Computed values

[r2SCAN+rVV10] ordered CsCeTe0.5S1.5 [P3m1]: hole effective mass in the ab plane = 27 m₀
[r2SCAN+U] Sr3MnFeO7 [I4mm]: hole effective mass in the ab plane = 0.38 m₀, m_h* along c = 1.7 m₀
[r2SCAN+rVV10] ordered Rb0.5K0.5Br [P4/mmm]: hole effective mass in the ab plane = 2.7 m₀, m_h* along c = 3.6 m₀
[r2SCAN] KLiZrS3 [P2_1/m]: effective mass of holes in the [101] direction = 0.52 m₀, effective hole mass parallel to b = 1.5 m₀
[r2SCAN+rVV10] C11H16ClN3O6S2 [P-1]: effective mass of holes in the [1−10] direction = 6.8 m₀
[r2SCAN+U+rVV10] KGe2VCl8 [P-1]: hole effective mass at 2° from the normal to the bc plane = 1.6 m₀, effective hole mass parallel to b = 2.0 m₀
[r2SCAN+rVV10] Cs4PoO4 [P-1]: hole effective mass at 12° from [1−1−1] = 11 m₀, hole effective mass at 10° from [1−11] = 22 m₀
[r2SCAN+rVV10] Ba3P2S8 [P2_1/c]: effective hole mass parallel to b = 0.62 m₀, m_h* along c = 1.0 m₀, hole effective mass along the a axis = 40 m₀
[r2SCAN+rVV10] KScBr4 [C2/c]: effective mass of holes in the [10−1] direction = 1.6 m₀, effective hole mass parallel to b = 2.4 m₀, hole effective mass at 23° from [101] = 12 m₀
[r2SCAN] Na2MgCdF6 [P21/c]: effective hole mass parallel to b = 11 m₀, hole effective mass at 10 degrees from the direction perpendicular to the ab plane = 13 m₀, valence-band hole effective mass at an angle of 10° to a = 49 m₀
[r2SCAN] Li2AgScF6 [R3]: hole effective mass in the ab plane = 12 m₀
[r2SCAN] YBiO3 [R-3]: hole effective mass in the ab plane = 2.1 m₀, m_h* along c = 7.3 m₀
[r2SCAN+rVV10] CaMgBiI [R-3m]: hole effective mass in the ab plane = 0.55 m₀
[r2SCAN+rVV10] CsSrScBr6 [P-31c]: hole effective mass in the ab plane = 18 m₀, m_h* along c = 21 m₀
[r2SCAN] TlFe2S3 [P2_1/m]: hole mass 6° off the c-axis = 1.6 m₀, hole effective mass at 6° from the normal to the bc plane = 3.0 m₀, effective hole mass parallel to b = 3.6 m₀
[r2SCAN+rVV10] CsGaS2-mC16 [C2/c]: hole effective mass at 11 degrees from the direction perpendicular to the ab plane = 1.7 m₀, valence-band hole effective mass at an angle of 11° to a = 2.2 m₀, effective hole mass parallel to b = 24 m₀